DFT results

| crystal | space group | system | functional | result |
|---|---|---|---|---|
| Ge2Ni7Si2 | P3m1 | - | PBE | mean density of states in a window of roughly ±0.4 eV centred on E_F 0.517 states/eV per atom |
| Cr3Na2O8Sn | P6_3mc | - | PBE+U | a-axis lattice constant 6.127 Å; lattice parameter c 10.09 Å |
| Fe5CoNi4 | P2/m | +1% biaxial strain in the (001) plane | PBEsol | maximum distance from Ni to its first-shell neighbors 2.512 Å; ε_zz (z normal to the (001) plane) -0.509 % |
| O6ScSr2Ta | P4/mmm | - | HSE06 | calculated direct gap E_g,dir 2.837 eV |